Relaxed structures from a DFT study of Cl on Te's site at the Zn core of the 30° Shockley partial in ZnTe (F-43m)

They can include metastable forms and reference structures, such as a clean host or a free molecule. Learned potentials proposed many of the starting structures, and made any amorphous part.

The defect in the dipole's cell (ClTe287Zn288, charge +1), relaxed in r2SCAN:
576
Lattice="23.1802 -21.2111 1.0321 21.8721 21.2111 -1.1864 0 0 17.2967" pbc="T T T"
Te 11.877 10.098 -0.559
Zn 29.39 11.081 -0.533
Te 29.392 13.698 -0.495
Te 16.927 6.582 -0.387
Te 24.451 6.628 -0.353
Zn 19.418 7.471 -0.351
Zn 26.921 7.541 -0.42
Te 19.409 10.124 -0.382
Te 26.908 10.169 -0.435
Zn 14.383 10.973 -0.449
Zn 21.904 11.018 -0.379
Te 14.413 13.648 -0.442
Te 21.919 13.665 -0.355
Zn 16.928 14.524 -0.366
Zn 24.419 14.567 -0.388
Zn 24.503 3.994 -0.282
Te 24.457 17.208 -0.314
Zn 19.506 18.087 -0.269
Zn 22.23 0.442 -0.071
Te 19.774 -0.455 -0.046
Te 27.283 -0.44 -0.036
Zn 14.735 0.338 0.003
Te 24.956 -3.971 0.132
Zn 19.903 -3.096 0.113
Zn 27.439 -3.096 0.127
Te 17.433 -3.983 0.173
Te 30.055 -7.5 0.298
Te 32.586 -3.906 0.278
Te 15.013 -7.511 0.351
Zn 32.568 -6.64 0.377
Zn 12.474 -3.08 0.353
Zn 10.018 -6.624 0.586
Te 10.002 -4.022 0.64
Te 40.163 -4.026 0.739
Zn 35.139 -3.154 0.657
Zn 5.09 -3.091 0.807
Te 42.808 -0.465 0.899
Te 5.174 -0.445 0.929
Te 35.285 -0.457 0.95
Zn 2.73 0.453 1.027
Zn 40.355 0.452 0.953
Te 40.547 3.093 1.174
Zn 33.078 0.766 1.329
Zn 5.516 3.962 1.279
Zn 35.686 4.095 1.316
Te 35.67 6.703 1.396
Zn 8.106 7.445 1.489
Te 10.688 2.966 1.569
Te 33.154 3.296 1.577
Zn 30.656 7.602 1.602
Te 30.652 10.213 1.616
Cl 31.024 -0.157 1.726
Zn 13.17 3.887 1.724
Te 13.151 6.563 1.678
Te 28.193 6.664 1.743
Te 15.647 10.112 1.724
Zn 25.65 11.048 1.735
Zn 28.154 14.587 1.683
Zn 28.192 4.045 1.791
Te 20.697 6.607 1.821
Zn 15.649 7.445 1.761
Zn 23.178 7.503 1.808
Te 23.162 10.144 1.781
Zn 18.149 10.995 1.777
Te 18.172 13.652 1.796
Te 25.658 13.682 1.763
Zn 20.678 14.545 1.812
Te 18.284 3.068 1.882
Te 25.768 3.102 1.901
Zn 20.758 3.961 1.903
Te 20.726 17.195 1.884
Zn 23.236 18.103 1.861
Zn 11.17 0.294 1.982
Te 23.509 -0.454 2.11
Zn 18.498 0.428 2.102
Zn 25.948 0.479 2.063
Te 16.054 -0.475 2.172
Te 26.151 -18.109 2.283
Zn 21.188 -17.212 2.307
Te 21.181 -3.98 2.284
Zn 16.169 -3.108 2.339
Zn 23.657 -3.099 2.272
Te 21.251 -14.568 2.387
Te 28.752 -14.586 2.408
Zn 23.761 -13.686 2.374
Te 23.777 -11.032 2.4
Zn 26.284 -10.17 2.423
Zn 18.785 -10.141 2.432
Te 18.755 -7.504 2.412
Te 26.271 -7.504 2.391
Zn 28.77 -6.662 2.447
Zn 21.242 -6.625 2.368
Te 28.724 -3.956 2.358
Zn 16.307 -13.647 2.471
Te 31.3 -11.082 2.514
Te 16.29 -11.023 2.508
Zn 13.759 -6.643 2.528
Te 13.719 -4.029 2.482
Zn 31.281 -3.617 2.477
Zn 33.809 -10.222 2.617
Te 33.824 -7.526 2.567
Zn 11.283 -10.135 2.674
Te 11.269 -7.523 2.72
Zn 36.347 -6.694 2.748
Te 36.403 -4.011 2.812
Zn 8.807 -3.102 2.846
Te 6.303 -3.998 2.944
Zn 38.944 -3.131 2.905
Te 8.858 -0.479 3.083
Te 39.066 -0.466 3.091
Zn 6.436 0.474 3.084
Zn 36.641 0.514 3.126
Zn 44.066 0.45 3.074
Te 1.469 -0.453 3.174
Zn 39.353 4.017 3.348
Te 6.775 3.102 3.446
Te 36.837 3.128 3.456
Zn 9.365 3.906 3.643
Zn 34.432 7.587 3.582
Te 9.351 6.579 3.676
Te 31.924 6.734 3.747
Zn 31.904 4.138 3.788
Zn 11.872 7.42 3.822
Te 11.881 10.107 3.77
Zn 29.39 11.081 3.793
Te 29.39 13.699 3.831
Te 14.507 3.043 3.941
Te 16.931 6.59 3.941
Zn 26.919 7.54 3.91
Te 19.409 10.127 3.943
Te 26.907 10.167 3.889
Zn 14.387 10.977 3.878
Zn 21.904 11.02 3.946
Te 14.415 13.651 3.885
Zn 24.418 14.569 3.936
Te 29.495 3.135 3.959
Zn 16.99 3.935 4.026
Te 24.45 6.625 3.973
Zn 19.422 7.476 3.977
Te 21.919 13.666 3.969
Zn 16.93 14.528 3.958
Te 24.456 17.209 4.007
Te 22.045 3.08 4.082
Zn 24.501 3.991 4.064
Zn 19.506 18.088 4.057
Te 12.354 -0.502 4.311
Te 19.78 -0.458 4.275
Te 27.196 -0.487 4.26
Zn 14.787 0.417 4.322
Zn 22.233 0.442 4.256
Zn 19.907 -3.099 4.438
Te 22.4 -18.113 4.46
Zn 24.924 -17.222 4.452
Te 24.995 -14.569 4.532
Te 22.502 -7.506 4.535
Zn 24.994 -6.643 4.545
Te 17.44 -3.993 4.5
Te 24.937 -3.985 4.455
Zn 27.426 -3.143 4.528
Te 17.518 -14.561 4.619
Zn 20.023 -13.674 4.558
Zn 27.517 -13.711 4.573
Te 20.026 -11.032 4.589
Te 27.536 -11.045 4.592
Zn 22.525 -10.156 4.561
Te 30.057 -7.52 4.625
Zn 17.495 -6.626 4.578
Zn 12.457 -3.109 4.635
Zn 29.462 0.635 4.599
Zn 30.054 -10.21 4.671
Zn 15.041 -10.144 4.684
Te 15.016 -7.524 4.68
Zn 32.58 -6.699 4.735
Te 32.627 -3.98 4.686
Te 12.539 -11.011 4.816
Zn 10.021 -6.642 4.905
Te 10.003 -4.033 4.979
Zn 35.183 -3.145 4.981
Te 40.163 -4.022 5.066
Zn 5.09 -3.093 5.125
Te 42.804 -0.464 5.222
Te 5.181 -0.447 5.236
Te 35.372 -0.459 5.274
Zn 2.736 0.454 5.343
Zn 40.348 0.451 5.273
Zn 10.042 0.293 5.407
Te 40.543 3.093 5.495
Zn 5.531 3.957 5.62
Zn 35.702 4.111 5.651
Te 35.678 6.714 5.723
Te 10.585 2.957 5.811
Zn 8.114 7.426 5.849
Zn 33.199 0.749 5.857
Te 33.187 3.298 5.925
Zn 30.655 7.596 5.928
Te 30.652 10.208 5.937
Te 13.126 6.51 6.005
Te 15.638 10.094 6.049
Zn 28.144 14.581 6.009
Zn 13.133 3.804 6.058
Zn 28.217 4.034 6.14
Te 20.699 6.606 6.146
Te 28.194 6.654 6.062
Zn 15.623 7.42 6.088
Zn 23.179 7.502 6.135
Te 23.16 10.142 6.106
Zn 18.14 10.987 6.102
Zn 25.647 11.043 6.06
Te 18.169 13.647 6.12
Te 25.652 13.676 6.087
Zn 20.675 14.543 6.137
Te 18.291 3.067 6.211
Te 25.782 3.083 6.225
Zn 20.763 3.96 6.232
Te 20.727 17.194 6.209
Zn 23.239 18.104 6.185
Te 23.493 -0.459 6.441
Te 31.005 -0.461 6.427
Zn 18.504 0.425 6.419
Zn 25.938 0.448 6.428
Te 16.059 -0.469 6.487
Te 26.159 -18.109 6.606
Zn 21.183 -17.214 6.63
Te 21.176 -3.983 6.611
Zn 16.157 -3.107 6.649
Zn 23.652 -3.105 6.604
Te 21.248 -14.569 6.71
Te 28.756 -14.591 6.74
Zn 23.757 -13.689 6.697
Te 23.773 -11.036 6.723
Zn 26.278 -10.173 6.747
Te 18.754 -7.504 6.74
Te 26.267 -7.511 6.715
Zn 21.24 -6.627 6.695
Te 28.726 -3.994 6.693
Zn 16.315 -13.643 6.798
Te 16.292 -11.02 6.835
Zn 18.787 -10.14 6.758
Zn 28.772 -6.675 6.773
Zn 13.755 -6.628 6.842
Te 13.703 -4.014 6.798
Zn 31.22 -3.173 6.753
Te 31.302 -11.096 6.852
Te 33.834 -7.544 6.916
Zn 33.808 -10.232 6.953
Zn 11.282 -10.133 6.998
Te 11.269 -7.52 7.047
Zn 36.352 -6.692 7.077
Te 36.403 -4.013 7.153
Zn 8.766 -3.065 7.15
Zn 38.942 -3.135 7.237
Te 6.285 -4.01 7.269
Te 39.093 -0.471 7.427
Zn 6.474 0.384 7.406
Zn 44.072 0.449 7.395
Te 1.478 -0.452 7.494
Te 8.869 -0.513 7.545
Zn 36.677 0.51 7.463
Zn 39.36 4.018 7.676
Te 6.759 3.048 7.783
Te 36.849 3.128 7.785
Zn 34.432 7.591 7.908
Zn 9.351 3.772 7.989
Te 9.36 6.496 8.018
Zn 31.883 4.144 8.106
Te 31.926 6.741 8.074
Zn 11.86 7.404 8.143
Te 11.878 10.092 8.098
Zn 29.39 11.078 8.115
Zn 26.922 7.534 8.232
Te 26.908 10.163 8.211
Zn 14.384 10.972 8.202
Te 14.415 13.646 8.213
Te 29.391 13.696 8.152
Te 14.492 3.003 8.269
Te 29.491 3.121 8.299
Zn 16.964 3.921 8.342
Te 16.926 6.581 8.262
Te 24.452 6.62 8.295
Zn 19.417 7.471 8.298
Te 19.407 10.124 8.267
Zn 21.902 11.019 8.27
Te 21.918 13.665 8.293
Zn 16.928 14.524 8.284
Zn 24.416 14.569 8.26
Te 24.455 17.209 8.334
Te 22.05 3.078 8.408
Zn 24.51 3.983 8.381
Zn 19.506 18.087 8.382
Te 12.339 -0.553 8.504
Te 19.769 -0.457 8.605
Te 27.244 -0.459 8.593
Zn 22.225 0.44 8.59
Zn 29.668 0.507 8.582
Zn 14.735 0.337 8.652
Te 22.399 -18.114 8.781
Zn 24.923 -17.223 8.771
Te 17.429 -3.985 8.821
Te 24.937 -3.984 8.78
Zn 19.898 -3.098 8.762
Zn 27.418 -3.111 8.826
Te 17.523 -14.56 8.945
Te 24.993 -14.569 8.855
Zn 20.027 -13.674 8.883
Zn 27.511 -13.705 8.894
Te 20.028 -11.032 8.913
Te 27.535 -11.04 8.915
Zn 22.526 -10.155 8.886
Te 22.504 -7.506 8.86
Zn 17.491 -6.619 8.903
Zn 24.996 -6.64 8.868
Te 32.585 -3.927 8.947
Zn 30.05 -10.191 8.992
Zn 15.04 -10.136 9.007
Te 15.01 -7.514 8.999
Te 30.057 -7.51 8.95
Zn 32.563 -6.634 9.04
Zn 12.474 -3.081 9.001
Te 12.54 -11.007 9.14
Zn 10.018 -6.626 9.234
Te 10.002 -4.024 9.288
Zn 35.13 -3.141 9.304
Te 40.164 -4.026 9.394
Zn 5.088 -3.09 9.455
Te 42.816 -0.466 9.548
Te 35.361 -0.452 9.59
Te 5.172 -0.444 9.577
Zn 40.365 0.452 9.604
Zn 2.727 0.453 9.676
Te 40.55 3.094 9.822
Zn 5.515 3.962 9.928
Zn 35.696 4.11 9.973
Te 35.679 6.715 10.047
Zn 8.105 7.446 10.138
Zn 33.177 0.741 10.186
Te 10.687 2.966 10.217
Te 33.183 3.296 10.24
Zn 30.652 7.601 10.25
Te 13.152 6.561 10.329
Te 30.651 10.212 10.262
Zn 28.153 14.588 10.329
Zn 13.17 3.886 10.373
Te 28.194 6.655 10.385
Zn 15.649 7.444 10.411
Te 15.648 10.111 10.375
Te 23.162 10.142 10.428
Zn 18.149 10.995 10.426
Zn 25.649 11.049 10.379
Te 18.172 13.652 10.446
Te 25.658 13.683 10.409
Te 18.285 3.067 10.531
Te 25.783 3.088 10.55
Zn 28.219 4.03 10.455
Te 20.697 6.605 10.469
Zn 23.18 7.501 10.454
Zn 20.678 14.545 10.461
Te 20.725 17.195 10.535
Zn 23.236 18.104 10.511
Zn 11.17 0.294 10.63
Zn 20.76 3.959 10.552
Zn 25.963 0.454 10.736
Te 16.055 -0.475 10.822
Te 23.51 -0.455 10.761
Te 30.977 -0.444 10.752
Zn 18.5 0.427 10.755
Te 26.149 -18.109 10.931
Te 21.175 -3.981 10.932
Zn 23.65 -3.1 10.923
Zn 21.189 -17.213 10.956
Te 21.252 -14.568 11.036
Zn 23.761 -13.687 11.022
Te 23.776 -11.035 11.048
Te 26.27 -7.507 11.038
Zn 21.24 -6.625 11.017
Te 28.734 -3.978 10.999
Zn 16.17 -3.108 10.989
Te 28.752 -14.586 11.057
Zn 16.314 -13.641 11.12
Zn 26.281 -10.169 11.072
Zn 18.787 -10.138 11.08
Te 18.754 -7.503 11.061
Zn 28.771 -6.654 11.094
Te 13.719 -4.029 11.131
Zn 31.237 -3.128 11.052
Te 31.3 -11.083 11.164
Te 16.292 -11.018 11.157
Te 33.822 -7.521 11.222
Zn 13.759 -6.643 11.177
Zn 33.806 -10.214 11.269
Zn 11.282 -10.136 11.322
Te 11.269 -7.523 11.368
Zn 36.343 -6.685 11.398
Te 36.391 -4.006 11.466
Zn 8.807 -3.102 11.493
Te 6.303 -3.998 11.591
Zn 38.932 -3.135 11.558
Te 8.858 -0.479 11.731
Te 39.091 -0.47 11.748
Zn 6.436 0.474 11.732
Zn 44.066 0.45 11.727
Te 1.469 -0.453 11.825
Zn 36.673 0.51 11.773
Zn 39.359 4.018 11.999
Te 6.774 3.103 12.094
Te 36.848 3.129 12.107
Zn 34.433 7.593 12.231
Zn 9.365 3.907 12.292
Te 9.351 6.58 12.325
Zn 31.884 4.15 12.413
Te 31.926 6.747 12.395
Te 11.88 10.111 12.42
Zn 29.389 11.085 12.436
Zn 11.871 7.423 12.472
Zn 26.919 7.545 12.545
Te 26.907 10.172 12.532
Zn 14.386 10.981 12.528
Te 14.413 13.654 12.534
Te 29.391 13.702 12.477
Te 14.508 3.043 12.59
Te 29.49 3.135 12.621
Te 16.932 6.59 12.59
Te 24.452 6.623 12.618
Zn 19.423 7.475 12.624
Te 19.41 10.127 12.592
Zn 21.905 11.02 12.593
Te 21.92 13.666 12.617
Zn 16.927 14.527 12.609
Zn 24.419 14.568 12.584
Te 22.049 3.079 12.73
Zn 16.991 3.935 12.674
Zn 24.508 3.986 12.698
Te 24.457 17.208 12.655
Zn 19.503 18.088 12.708
Te 19.787 -0.456 12.928
Te 27.246 -0.452 12.92
Zn 22.244 0.441 12.909
Zn 29.665 0.521 12.869
Te 12.354 -0.501 12.959
Zn 14.788 0.417 12.972
Te 22.4 -18.113 13.11
Zn 24.924 -17.221 13.101
Te 24.938 -3.979 13.1
Zn 19.909 -3.097 13.088
Zn 27.42 -3.104 13.12
Te 24.996 -14.568 13.182
Zn 20.027 -13.672 13.206
Zn 27.518 -13.708 13.221
Te 20.028 -11.03 13.237
Te 27.537 -11.042 13.24
Zn 22.526 -10.153 13.209
Te 22.504 -7.504 13.183
Zn 17.497 -6.623 13.227
Zn 24.996 -6.635 13.187
Te 17.442 -3.99 13.151
Te 17.523 -14.559 13.268
Zn 30.054 -10.2 13.319
Zn 15.044 -10.141 13.333
Te 15.018 -7.52 13.329
Te 30.057 -7.514 13.27
Te 32.579 -3.923 13.265
Zn 12.457 -3.108 13.283
Zn 32.56 -6.628 13.356
Te 12.542 -11.005 13.465
Zn 10.022 -6.64 13.553
Te 10.004 -4.031 13.627
Zn 35.121 -3.146 13.621
Te 40.159 -4.023 13.717
Zn 5.091 -3.093 13.773
Te 35.36 -0.454 13.905
Te 42.804 -0.465 13.878
Te 5.182 -0.446 13.885
Zn 40.348 0.45 13.934
Zn 2.736 0.455 13.992
Zn 10.041 0.294 14.054
Te 40.545 3.092 14.148
Zn 5.532 3.959 14.268
Zn 35.7 4.11 14.295
Te 35.682 6.715 14.37
Zn 33.186 0.756 14.486
Te 10.586 2.958 14.459
Zn 8.115 7.431 14.497
Te 33.182 3.308 14.556
Zn 30.652 7.612 14.565
Te 30.652 10.222 14.584
Zn 13.133 3.805 14.705
Te 13.126 6.511 14.652
Te 28.189 6.678 14.703
Zn 15.624 7.421 14.736
Te 15.639 10.095 14.697
Zn 18.142 10.986 14.75
Zn 25.649 11.043 14.706
Te 25.653 13.676 14.735
Zn 28.145 14.582 14.657
Zn 28.206 4.06 14.751
Te 20.701 6.607 14.793
Zn 23.182 7.503 14.777
Te 23.162 10.143 14.753
Te 18.17 13.646 14.769
Zn 20.677 14.542 14.785
Zn 23.241 18.103 14.834
Te 18.293 3.068 14.859
Te 25.782 3.093 14.872
Zn 20.764 3.961 14.876
Te 20.729 17.193 14.857
Te 16.06 -0.467 15.136
Te 23.523 -0.45 15.092
Te 30.991 -0.437 15.058
Zn 18.506 0.427 15.066
Zn 25.978 0.459 15.064
Zn 23.662 -3.096 15.247
Te 26.16 -18.108 15.255
Zn 21.185 -17.213 15.281
Zn 23.758 -13.686 15.346
Zn 21.244 -6.622 15.342
Te 21.185 -3.977 15.261
Te 28.728 -3.981 15.307
Zn 16.159 -3.105 15.299
Te 21.249 -14.568 15.36
Te 28.757 -14.588 15.388
Zn 16.317 -13.641 15.444
Te 23.775 -11.033 15.371
Zn 26.28 -10.168 15.393
Zn 18.79 -10.137 15.406
Te 18.758 -7.501 15.388
Te 26.269 -7.505 15.36
Zn 28.772 -6.659 15.409
Te 13.705 -4.011 15.447
Zn 31.214 -3.123 15.354
Te 31.302 -11.089 15.499
Te 16.295 -11.018 15.483
Te 33.823 -7.519 15.539
Zn 13.757 -6.624 15.491
Zn 33.804 -10.212 15.595
Zn 11.284 -10.127 15.645
Te 11.271 -7.514 15.696
Zn 36.344 -6.684 15.721
Te 36.387 -4.004 15.788
Zn 8.767 -3.064 15.798
Te 6.286 -4.009 15.917
Zn 38.931 -3.134 15.882
Zn 44.074 0.449 16.047
Te 1.479 -0.453 16.144
Te 39.068 -0.47 16.081
Zn 6.475 0.385 16.054
Zn 36.64 0.498 16.104
Te 8.869 -0.512 16.193
Zn 39.355 4.015 16.324
Te 6.76 3.049 16.431
Te 36.841 3.117 16.432
Zn 9.352 3.773 16.636
Zn 34.44 7.601 16.551
Zn 31.897 4.183 16.724
Te 9.361 6.498 16.666
Te 31.929 6.771 16.714
Zn 11.86 7.408 16.788
Te 14.492 3.004 16.917
Te 29.485 3.203 16.929
Zn 16.964 3.922 16.988
Zn 29.645 0.617 17.06
Te 22.047 3.081 17.055
Te 12.338 -0.552 17.152
Te 22.401 -18.113 17.432
Zn 24.925 -17.221 17.42
Te 24.994 -14.567 17.503
Zn 20.025 -13.673 17.531
Zn 27.513 -13.702 17.542
Zn 22.529 -10.151 17.534
Te 22.51 -7.501 17.508
Zn 25.003 -6.632 17.511
Te 17.52 -14.563 17.593
Te 20.03 -11.031 17.562
Te 27.536 -11.036 17.562
Zn 30.051 -10.187 17.64
Zn 17.494 -6.616 17.551
Zn 15.045 -10.132 17.655
Te 12.545 -10.999 17.788
